- MgZnGa2Al2O8 in Imm2, no. 44: HSE06 longest distance from Mg to its first shell of neighbours 1.969 Å